First-principles data

Task: estimate the PBEsol result for the band of the Si-O stretch of O bonded to Hf and Si (mixed with the Si-O stretch of OH bonded to Si; antisymmetric Hf-O stretch of O bonded to Hf and Si; the lower in wavenumber of 2 such; one mode per cell) at the reacting site after the step O-H* + O-HfBr3* → (O)2HfBr2* + HBr (earlier: HfBr4 binds at O-H and loses Br as HBr) on amorphous SiO<sub>2</sub> with 4.1 OH/nm² (cell covering 1.5 square nanometres) (remark: one small patch, and a learned potential made the glass; the product may have lower forms).
Answer: average bond length for the stretching mode 1.625 Å

Task: estimate the HISS result for Os on Ti's site in rutile TiO2 (space group P42/mnm) (net spin 0 μB at charge +4 and 1 μB at charge +3) (remark: an unsure charge correction; depends on the cell's size; such values missed their lab check).
Answer: vertical optical emission energy, conduction band to defect, charge +4 before capture 2.46 eV

Task: estimate the r2SCAN with half a core hole result for an O atom (neighbours In at 2.07 Å (which has 7 O), In at 2.20 Å (6 O), In at 2.22 Å (6 O), In at 2.44 Å (6 O)) in amorphous InGaO_x (In/Ga = 2/1) (defect-free, melt-quenched sample 8, broadened by 1 eV, energy scale aligned to the experimental peak of ZnO) (remark: such values missed their lab check; a learned potential made the glass).
Answer: X-ray absorption onset E<sub>onset</sub> at the O K edge (0.25 Mb criterion) 530.93 eV, E<sub>centroid</sub> (O K-edge XAS, 528–548 eV) 538.41 eV, oxygen K-edge absorption peak energy (1st of 3 peaks) 532.9 eV, photon energy of O K-edge absorption peak 2 of 3 537.1 eV and O K-edge XAS peak energy E<sub>peak</sub> (3rd of 3) 539.4 eV

Q: What does binary-encounter-Bethe (BEB) theory on G0W0 levels//ωB97X-D3(BJ) give for gaseous HCl (name: hydrogen chloride) (remark: this method missed its lab check)?
A: The peak total electron-impact ionisation cross-section is 3.86 Å².

Task: estimate the rev-vdW-DF2//r2SCAN+rVV10 result for the reaction 1/2 H2(g) → H(surface) on H-adsorbed Co(0001) (θ = 14.3 H/nm², initially adsorbate-free surface) (simulation cell with a 0.63 nm² cross-section parallel to the surface) (remark: r2SCAN+rVV10 missed its lab check).
Answer: mean differential reaction energy over the range from zero to this coverage -0.49 eV and incremental reaction energy, averaged from 9.5 per nm² up to this coverage -0.36 eV

Q: What does r2SCAN+rVV10 give for a Pbcn Hf<sub>0.5</sub>Zr<sub>0.5</sub>O<sub>2</sub> (101) slab in vacuum (8 cation layers) (indices based on a 4.9 × 5.7 × 5.2 Å unit cell, layered Hf/Zr ordering, 2 adsorbed H<sub>2</sub>O per face, 41 Å² surface cell) (remark: not checked against measurements; it may have no barrier to the lower form; sensitive to the arrangement of H; only metastable)?
A: The avg. O bond length (O CN = 3, lower-E<sub>vac</sub> side) is 2.15 Å, the mean net Bader charge of O with 3 nearest-neighbor cations at the face with the lower E<sub>vac</sub> is -1.33 e, the mean bond length of OH with 1 nearest-neighbour cation at the face of lower vacuum energy is 1.98 Å, the average net Bader charge of OH with 1 cation neighbor at the lower-vacuum-level surface is -0.67 e, the mean d(cation–OH) for OH bonded to 2 cations on the face with lower E<sub>vac</sub> is 2.19 Å and the mean QTAIM charge of OH bonded to 2 cations at the surface with the lower vacuum energy level is -0.70 e.

Q: What does RPBE//r2SCAN+rVV10 give for the reaction SiH2Cl2(g) → SiHCl2* + H* (dissociative adsorption) at the two atoms of one dimer (bare Si and bare Si) on clean Si(001)-(2×1) surface, ε<sub>xx</sub> = ε<sub>yy</sub> = +1.5% (cell cross-section 2.44 nm² parallel to the surface) (remark: not checked against measurements)?
A: The E<sub>ads</sub> of the unreacted molecule (negative = bound) is 0.25 eV.

Task: estimate the rev-vdW-DF2 result for the reaction CH3* + O* → CH2* + OH* on Rh(100) (remark: this method missed its lab check).
Answer: activation energy E<sub>a</sub> (reference: reactants adsorbed separately) 0.95 eV

Q: What does HSE06 give for an O-vacancy center (2 adjacent O exchanged for 2 N) near the interface in model 2 of the all-amorphous SiO<sub>2</sub>-on-InGaZnO<sub>4</sub> heterostructure (6.6 Å from interface 1 on the amorphous InGaZnO<sub>4</sub> side) (remark: one site in one model; a nearby site is lower; a lower state of another sort isn't counted; a lower structure may be missing; involves a charge at which two N have bonded as N2 or its anion; includes a wider rearrangement of the stack; an unsure charge correction; not checked against measurements)?
A: The passivation reaction energy (negative if exothermic) exchanging atoms with N<sub>2</sub> molecules and O<sub>2</sub> molecules, Fermi level at mid-gap of amorphous InGaZnO<sub>4</sub> is 0.08 eV.

Q: What does ωB97X-D3(BJ) give for gaseous Fe(CO)4(NMe3)⁺ (doublet, cation of: tetracarbonyl(trimethylamine)iron)?
A: The ∠(C–Fe–N)_max is 166 deg.

Task: estimate the HSE06 on r2SCAN geometries result for an O atom (bonded to 4 In; 2.72 Å from the defect) at an O vacancy holding one H (charge -1; as H on metal; the missing O was bonded to 3 In; nearest metals In at 1.4 Å, In at 2.2 Å, In at 2.6 Å, In at 3.6 Å and Ga at 3.8 Å) in amorphous phase of In-Ga-Zn-O with 4:1:1 cation stoichiometry (remark: such values missed their lab check; a learned potential made the glass; metals trap two of the electrons, and in HSE06 such forms are almost never as stable as charge +1; includes a lasting rearrangement of the glass).
Answer: ¹⁷O QCC (C_Q) -2.53 MHz

Task: estimate the DD-PBE0 on HSE06 geometries result for an O<sub>N</sub>-Sc<sub>Al</sub> pair in AlN (charge 0, spin 1/2, about C1 symmetry, nucleus: Al with 4 N at 1.87 to 1.90 Å, 5.28 Å from the atom with the most spin).
Answer: ²⁷Al nuclear quadrupole coupling constant (NQCC) 2.01 MHz and local spin population from Voronoi analysis 0.010 electrons

Q: What does r2SCAN with semicore states give for an O atom (bonded to 2 In and 1 Zn at 1.88 to 2.06 Å) in amorphous phase of In-Ga-Zn-O with 3:2:1 cation stoichiometry (melt-quench model no. 7, without defects) (remark: such values missed their lab check; a learned potential made the glass)?
A: The ¹⁷O QCC (C_Q) is 4.45 MHz.

Q: What does PBEsol give for polar orthorhombic ZrO<sub>2</sub> (space group 29) with a cation-site Sn fraction of 6.25% (polar-phase (111) in-plane lattice, ε<sub>∥</sub> = -2%, this phase in its lowest-energy epitaxial orientation, single quasirandom Zr<sub>30</sub>Sn<sub>2</sub>O<sub>64</sub> supercell) (remark: not checked against measurements)?
A: The energy relative to the polar o-phase (Pca2_1) film is -0.4 meV per formula unit.

Task: estimate the r2SCAN result for substitutional Ti on the Co site at the Σ3 (112)[1-10] symmetric tilt grain boundary in CoSi<sub>2</sub> (fluorite structure) (most open Co substitutional site, solute coverage 1/1.04 nm⁻²) (remark: not checked against measurements).
Answer: segregation energy from its most stable form, off the lattice sites beside an empty Co site, in bulk CoSi2 (negative if bound) -0.11 eV

Q: What does PBEsol on HSE06 geometries give for vanadium (V, which isn't a vacancy) on Ga's site in zinc-blende GaAs (space group F-43m) (charge 0, spin 1, about Td symmetry)?
A: The net unpaired spin on all arsenic atoms combined is -0.15 electrons, the net unpaired spin on all gallium atoms combined is 0.09 electrons and the net unpaired spin on all vanadium atoms combined is 2.05 electrons.

Task: estimate the ωB97X-D3(BJ) result for the post-reactive complex for PtF<sub>6</sub> + SiCl<sub>4</sub> → PtClF<sub>5</sub> + SiCl<sub>3</sub>F (ligand exchange, gas phase) (2S+1 = 3).
Answer: distance between the Pt and F atoms whose bond is broken in the reaction 4.04 Å, Mayer bond order for the platinum–fluorine bond that undergoes cleavage in the reaction 0.00, distance between the Si and Cl atoms whose bond is broken in the reaction 3.67 Å, Mayer bond order for the silicon–chlorine bond that undergoes cleavage in the reaction 0.00, Pt–Cl distance (bond formed in the reaction) 2.33 Å and platinum-chlorine bond order from Mayer analysis for the bond that the reaction forms 0.57

Task: estimate the HISS result for the fluorine-on-oxygen substitutional defect in In<sub>2</sub>O<sub>3</sub> (amorphous) (on a threefold-coordinated O site with In neighbors at 2.09, 2.10 and 2.17 Å in the pristine host) (remark: a learned potential made the glass; not checked against measurements; one site in one model).
Answer: Fermi level, counted upwards from the conduction band minimum, at which the ion takes two electrons and parts into a neutral O vacancy and a distant ion (charge +1) 1.03 eV

Q: What does r2SCAN+rVV10 give for perovskite BaZrO<sub>3</sub> with 2 substitutional La_Ba and 1 V_Ba in 8 formula units (Pm-symmetry configuration, lowest in energy of those found, stress σ = 0) (remark: not checked against measurements)?
A: The computed electronic band gap is 4.05 eV.

Task: estimate the r2SCAN result for an O atom (bonded to 4 In; 3.17 Å from the defect) at an O vacancy holding one H (charge +1; as H on metal; the missing O was bonded to 3 In and 1 Zn; nearest metals In at 2.2 Å, In at 2.3 Å, Zn at 2.7 Å, In at 2.7 Å and Zn at 3.6 Å) in amorphous phase of In-Ga-Zn-O with 10:1:1 cation stoichiometry (remark: such values missed their lab check; a learned potential made the glass).
Answer: ¹⁷O QCC (C_Q) 2.79 MHz and quadrupolar asymmetry parameter η<sub>Q</sub> 0.86

Task: estimate the r2SCAN result for K diffusion by exchange with a vacancy in tetragonal Nb<sub>4</sub>N<sub>3</sub> (space group I4/mmm, #139) (substitutional on the Nb site, paired with a Nb vacancy, chemical potentials limited by the elemental phases or spontaneous vacancy formation, competing compounds neglected) (remark: this method missed its lab check; diffusion in real samples may be far faster).
Answer: Nb-rich activation energy for diffusion via equilibrium vacancies 5.15 eV and N-rich activation energy for diffusion via equilibrium vacancies 3.52 eV

Q: What does PBEsol ΔSCF on r2SCAN+rVV10 geometries give for an N atom (bonded to 2 C, and to Hf of the surface) of intact adsorbed pyridine on hydroxylated m-HfO<sub>2</sub>(001) at a bridging OH coverage of 7.6 nm⁻² (adsorbate coverage of 0.95 per nm²) (remark: not checked against measurements)?
A: The CLS of N 1s relative to N bonded to 2 C in pyridine vapour is 0.29 eV.

Task: estimate the r2SCAN+rVV10//rev-vdW-DF2 result for the reaction Ni(PF3)* → Ni* + PF3* on Ni-terminated δ-Ni2Si(100) (axes b < a < c) precovered with 8.6 SiCl per nm² (1.05 nm² of surface per periodic cell) (remark: the same calculation in rev-vdW-DF2 missed its lab check on clean surfaces' barriers; the layer rearranges into a lower form than its reference; the layer has a lower arrangement that the search missed; the layer rearranges into a higher form than its reference, and a lower one may exist).
Answer: reverse E<sub>a</sub> relative to isolated adsorbed products 0.84 eV

Task: estimate the HSE06 result for an O vacancy with 2 N in place of 2 O beside it near the interface of amorphous HfO<sub>2</sub> on amorphous In<sub>2</sub>O<sub>3</sub> (1.0 Å from interface 1 on the amorphous HfO<sub>2</sub> side) (remark: one site in one model; involves a charge at which two N have bonded as N2 or its anion; the defect moves or rebonds away from this site).
Answer: total spin moment in charge state +3 1 Bohr magnetons and peak single-atom spin from Hirshfeld population analysis, on N, in the +3 charge state 0.42 Bohr magnetons